formula & space group & case & theory & remark & result \\
\hline
bare Ru(0001) & - & band of the Ta-Cl stretch of Cl bonded to Ta (one mode per cell) at the reacting site after the step TaCl5 → TaCl4* + Cl*, 1.0 nm² cell & PBEsol & such values missed their lab check in r2SCAN+rVV10; the product may have lower forms & harmonic wavenumber 369 cm-1 \\
aqueous oxidation of the Si-P bond of Si(OH)3-PH2 (a cluster model of phosphorus-doped silicon) by peracetic acid & - & 3 additional explicit water molecules, 1 M etchant, stepwise oxidation, alternative to the lowest pathway found & ωB97M-V/SMD//B3LYP-D4 & this method missed its lab check & Gibbs energy barrier at 25 °C (largest rise from the reactants or any minimum reached first) 91.2 kJ/mol \\
gaseous BaI & - & name: barium monoiodide & binary-encounter-Bethe (BEB) theory on G0W0 levels//ωB97X-D3(BJ) & not checked against measurements; too low, as an outer core shell is left out & total electron-impact ionization cross section at 50 eV 12.9 Å²; total electron-impact ionization cross section at 70 eV 11.7 Å²; total electron-impact ionization cross section at 100 eV 10.1 Å²; total electron-impact ionization cross section at 200 eV 6.77 Å²; total electron-impact ionization cross section at 500 eV 3.51 Å²; total electron-impact ionization cross section at 1000 eV 2.02 Å² \\
missing O atom near the interface of a SiO2 film on Si(110) & - & 0.1 Å into the Si from interface 1, total charge 0, reaction: Si-Si + H2 → Si-H + H-Si & r²SCAN + harmonic transition-state theory & one path at one site in one model; only H's modes are counted; no tunnelling; not checked against measurements & kinetic isotope effect on the forward rate, hydrogen over deuterium (at 125 °C) 1.9; kinetic isotope effect on the forward rate, hydrogen over deuterium (at 400 °C) 2.0; kinetic isotope effect on the reverse rate, hydrogen over deuterium (at 125 °C) 2.2; kinetic isotope effect on the reverse rate, hydrogen over deuterium (at 400 °C) 1.8 \\
amorphous GaZnO_x (Ga/Zn = 1/2) & - & Zn atom (neighbours O at 1.88, 1.92, 1.99 and 2.04 Å; nearest metal Zn at 2.94 Å; 2.89 Å from the defect) at an O vacancy (charge +2; the missing O was bonded to 1 Ga and 3 Zn; nearest metals Zn at 2.5 Å, Zn at 2.7 Å, Zn at 2.8 Å, Zn at 2.9 Å and Ga at 3.0 Å) & HSE06 on r²SCAN geometries & such values missed their lab check; a learned potential made the glass; includes a lasting rearrangement of the glass & quadrupole coupling C_Q of ⁶⁷Zn -22.4 MHz; field-gradient asymmetry η 0.52 \\
hydroxylated anatase TiO2(001) slab with 4.7 terminally bound OH per nm² of surface & - & C atom (in C6H16N2Ti; bonded to 3 H and C; one of 2 alike) of the adsorbed product of the step O-H* + O-Ti(NEtMe)3* → (O)2Ti(NEtMe)2* + HNEtMe (earlier: Ti(NEtMe)4 binds at O-H and loses NEtMe as HNEtMe), surface coverage 0.78 nm⁻² & r²SCAN+rVV10 & the real surface's full reconstruction is left out; the product may have lower forms & bond length C-H 1.09 Å; bond length C-C 1.53 Å; height above the adsorbate-free surface's top heavy atom 4.5 Å \\
amorphous GaZnO_x (Ga/Zn = 2/1) & - & O atom (bonded to 1 Ga and 2 Zn; 2.78 Å from the defect) at an O vacancy (charge +2; the missing O was bonded to 2 Ga and 1 Zn; nearest metals Zn at 2.2 Å, Ga at 2.7 Å, Ga at 3.3 Å, Ga at 3.5 Å and Zn at 3.5 Å) & r2SCAN & such values missed their lab check; a learned potential made the glass & quadrupole coupling C_Q of ¹⁷O 5.09 MHz; field-gradient asymmetry η 0.64 \\
SiH3CH3 on Si-precovered (17.7 nm⁻²), Si-terminated Mo3Si(110) & - & supercell area of 1.35 nm² & RPBE//rev-vdW-DF2 & the same calculation in rev-vdW-DF2 missed its lab check on clean surfaces; the search may have missed a lower arrangement of the layer & adsorption energy (negative if bound) 0.21 eV \\
the reactant complex of the gas-phase protolysis Ta(NH2)3I2 + NH3 → Ta(NH2)4I + HI & - & singlet & ωB97X-D3(BJ) & - & Ta-I distance (bond that the reaction breaks) 2.79 Å; Ta-I Mayer bond order (bond that the reaction breaks) 0.88; H-N distance (bond that the reaction breaks) 1.02 Å; H-N Mayer bond order (bond that the reaction breaks) 0.96; Ta-N distance (bond that the reaction forms) 2.36 Å; Ta-N Mayer bond order (bond that the reaction forms) 0.41 \\
aqueous cleavage of the Si-As bond of SiH2(OH)-AsH2 (a cluster model of arsenic-doped silicon) by HF2⁻ with NH4⁺ & - & associative reaction path, 1 M etchant as a preformed complex, 3 added explicit waters & r²SCAN-D4/SMD//B3LYP-D4 & this method missed its lab check & Gibbs energy of the reactant complex relative to the separated reactants (25 °C) 15.3 kJ/mol; Gibbs energy of the first transition state relative to the separated reactants (Si-F forms and H transfer, 25 °C) 44.6 kJ/mol; Gibbs energy of the intermediate relative to the separated reactants (adduct, 25 °C) 34.1 kJ/mol; Gibbs energy of the product complex relative to the separated reactants (25 °C) -68.2 kJ/mol \\
Mo2C & Pbcn & ζ-Fe2N-type structure, axes a < c < b, in shear on (010) along [100], other stresses relaxed & r2SCAN & - & volume change (at 1.4% shear strain) 0.0 %; volume change (at 3.5% shear strain) 0.1 %; volume change (at 7% shear strain) 0.3 %; volume change (at 10.5% shear strain) 0.6 %; volume change (at 14% shear strain) 1.0 % \\
beta-Ga2O3 & C2/m & C on O's site next to Cl on O's site, charge 0, spin 1/2, on the O site with 3 Ga at a mean 1.91 Å and the O site with 4 Ga at a mean 2.01 Å, about Cs symmetry, nucleus: Cl with 3 Ga at 2.21 to 2.49 Å, part of the defect, 2.92 Å from the atom with the most spin & r²SCAN on HSE06 geometries & this charge is never the stable one; the isotropic part lacks core polarization; in a test radical the isotropic part was over 25% off the all-electron value & isotropic ³⁵Cl hyperfine coupling a 1.20 MHz; axial ³⁵Cl hyperfine coupling b (A∥ = a + 2b) 2.49 MHz \\